DFT results

formula & symmetry & functional & result \\
\hline
LaCo2Zn & R3m & r²SCAN & nearest neighbours (Co–Co) 2.36 Å; nearest neighbours (Co–Zn) 2.48 Å; nearest neighbours (La–Zn) 3.05 Å \\
MoInO4 & Cmmm & r2SCAN+U & energy above hull 8 meV/atom; density 6.31 g/cm³ \\
AuAg3Ba3 & C2/m & r²SCAN & volume 33.3 Å³/atom \\
CrGa2Al8 & C2/m & r²SCAN & states at the Fermi level 0.34 per eV per atom \\
CuSnSbSe3 & P21/m & r2SCAN+rVV10 & theoretical least direct gap 0.68 eV; theoretical band gap with spin-orbit coupling 0.41 eV \\
Sn7Ni2Nd3 & Cmmm & r²SCAN & absorption of a small sphere in water (400 to 700 nm) 14 μm²/μm³; absorption of a small sphere in water (700 to 1350 nm) 4.3 μm²/μm³ \\
C6H8Ag2N4O6S & P-1 & r2SCAN+rVV10 & theoretical least direct gap 1.55 eV \\
BaPt2Sb2 & C2/m & r2SCAN+rVV10 & colour CIELAB (L*) 71; colour CIELAB (a*) 2; colour CIELAB (b*) 8; colour CIELAB (C*) 8 \\
Ag3CeF8 & R-3m & r²SCAN & formation energy -2.38 eV/atom \\
GeNTe & C2/m & r2SCAN+rVV10 & electrons per atom (filled shells, Ge 4s) 1.9; band centre from the valence band top (filled shells, Ge 4s) -7.64 eV; electrons per atom (filled shells, Ge 4p) 2.0; band centre from the valence band top (filled shells, Ge 4p) -3.49 eV; electrons per atom (filled shells, N 2p) 3.0; band centre from the valence band top (filled shells, N 2p) -7.93 eV \\
SnAg2La2Si & P3m1 & r²SCAN & electrons per atom (filled shells, Sn 5s) 1.4; band centre from the Fermi level (filled shells, Sn 5s) -7.67 eV; electrons per atom (filled shells, Sn 5p) 3.2; band centre from the Fermi level (filled shells, Sn 5p) -2.07 eV; electrons per atom (filled shells, Si 3p) 3.2; band centre from the Fermi level (filled shells, Si 3p) -2.16 eV \\
PaLiBr5 & C2/c & r2SCAN+rVV10 & mean Bader basin volume (Li) 4.0 Å³; mean Bader basin volume (Pa) 20.9 Å³; mean Bader basin volume (Br) 42.3 Å³ \\
Ag10Ge3S11 & P-1 & r2SCAN + SOC & r2SCAN gap with the coupling 1.19 eV \\
SnInPd4La2 & P-3m1 & r²SCAN & states at Fermi level with spin-orbit coupling 0.52 per eV per atom \\
Au2Mg4Ba & P4_2/mnm & r²SCAN & volume 23.9 Å³/atom \\
YbCdP2O7 & P-1 & r²SCAN & net spin moment (with spin-orbit coupling) 0.10 μB per formula unit \\